Calculated properties

formula, system, functional, remark, 0 K thermochemical limit for the reaction [eV]
the gas-phase dissociative electron attachment e⁻ + CHF2CHF → CHF2CF + H⁻, "parent molecule: 1,2,2-trifluoroethyl radical", B2GP-PLYP-D3(BJ)//ωB97X-D3(BJ), not checked against measurements, 3.63
the gas-phase dissociative ionization e⁻ + MoCl3Br → MoCl3⁺ + Br + 2 e⁻, -, CCSD(T)//ωB97X-D3(BJ), not checked against measurements; some of this molecule's thresholds have a large triples correction, 11.72
the gas-phase dissociative electron attachment e⁻ + Si(iBu)F2 → Si(iBu)F + F⁻, -, r2SCAN-D4//ωB97X-D3(BJ), not checked against measurements, 2.18
gas-phase ion-pair dissociation e⁻ + VO(NH2)2 → V(NH2)2⁺ + O⁻ + e⁻, -, r2SCAN-D4//ωB97X-D3(BJ), not checked against measurements, 12.25
dissociative electron capture by gaseous WO3 to give WO2 + O⁻, -, ωB97M-V//ωB97X-D3(BJ), not checked against measurements; spin-contaminated, 4.54
"dissociative electron ionisation of isolated GeH2(NH3) (products: GeH2, NH3⁺, 2 e⁻)", -, CCSD(T)//ωB97X-D3(BJ), not checked against measurements, 11.01
electron-impact ion-pair formation from gas-phase Rh(SiH3)(CO)4 producing Rh(SiH3)(CO)3⁻ and CO⁺, -, ωB97M-V//ωB97X-D3(BJ), not checked against measurements, 13.40
gas-phase dissociative ionization e⁻ + Ti(NH2)2(NMe2)2 → Ti(NH2)2(NMe2) + NMe2⁺ + 2 e⁻, -, B2GP-PLYP-D3(BJ)//ωB97X-D3(BJ), "not checked against measurements; a ground state's spin is unsure; the ion is taken intact, though it has a lower isomer", 12.25
the gas-phase dissociative electron attachment e⁻ + AlH3(NMe3) → AlH3⁻ + NMe3, -, B2GP-PLYP-D3(BJ)//ωB97X-D3(BJ), not checked against measurements, 1.11
gas-phase dissociative ionization e⁻ + NEtMe2 → NEtMe + CH3⁺ + 2 e⁻, parent molecule: ethyldimethylamine, CCSD(T)//ωB97X-D3(BJ), -, 13.07
process C2F5COF(g) + e⁻ → CF3CF2CO(g) + F⁺(g) + 2e⁻, parent molecule: pentafluoropropionyl fluoride, PBE0-D3(BJ)//ωB97X-D3(BJ), -, 22.42
the gas-phase dissociative ionization e⁻ + Co(CO)(NO)(CNMe) → Co(NO)(CNMe)⁺ + CO + 2 e⁻, CNMe: methyl isocyanide, B2GP-PLYP-D3(BJ)//ωB97X-D3(BJ), not checked against measurements; a ground state's spin is unsure, 8.24
the gas-phase dissociative ionization e⁻ + ICN → CI + N⁺ + 2 e⁻, parent molecule: cyanogen iodide, r2SCAN-D4//ωB97X-D3(BJ), -, 22.82
the gas-phase dissociative ionization e⁻ + Co(OH) → Co⁺ + OH + 2 e⁻, -, B2GP-PLYP-D3(BJ)//ωB97X-D3(BJ), not checked against measurements, 10.57
gas-phase electron-impact dissociative ionization NiPr + e⁻ → CH3CHN⁺ (rearranged) + CH3 + 2e⁻, parent molecule: isopropylnitrene, PBE0-D3(BJ)//ωB97X-D3(BJ), not checked against measurements, 7.49
the gas-phase dissociative electron attachment e⁻ + ScCl3(NHMe2) → ScCl2(NHMe2)⁻ + Cl, -, ωB97M-V//ωB97X-D3(BJ), not checked against measurements; a ground state's spin is unsure; spin-contaminated, 5.06